First-principles data

Hg2TeF5 (space group Cm), wavelength: 633, thickness: 10
functional: r2SCAN, for the best-conducting or the mean polarisation
lowest plasmon energy (best-conducting or mean polarization): 1.80 eV

NbSr2O4 (space group I4/mmm, tetragonal)
functional: r2SCAN+rVV10, for the best-conducting or the mean polarisation
lowest plasmon energy (best-conducting or mean polarization): 1.73 eV

Ti4CoN3 (space group P63/mmc, hexagonal), wavelength: 555, thickness: 200
functional: r2SCAN, for the best-conducting or the mean polarisation
remark: above a zero of ε1 at 4.03 eV that is too damped to count
lowest plasmon energy (best-conducting or mean polarization): 13.39 eV

Al2PtAgO4 (space group P2/m, monoclinic)
functional: r2SCAN, for the best-conducting or the mean polarisation
remark: above a zero of ε1 at 0.52 eV that is too damped to count
lowest plasmon energy (best-conducting or mean polarization): 22.83 eV

Nb2Ta4Ba5CsO18 (space group P4/mmm, tetragonal)
functional: r2SCAN, for the best-conducting or the mean polarisation
lowest plasmon energy (best-conducting or mean polarization): 2.06 eV

NbRaO3 (space group P63/mmc, hexagonal)
functional: r2SCAN, for the best-conducting or the mean polarisation
lowest plasmon energy (best-conducting or mean polarization): 1.91 eV

zirconium tritelluride (space group P21/m, monoclinic)
functional: r2SCAN+D4, for the best-conducting or the mean polarisation
remark: above a zero of ε1 at 2.37 eV that is too damped to count
lowest plasmon energy (best-conducting or mean polarization): 16.97 eV

CaLaO2 (space group Fd-3m)
functional: r2SCAN, for the best-conducting or the mean polarisation
lowest plasmon energy (best-conducting or mean polarization): 2.42 eV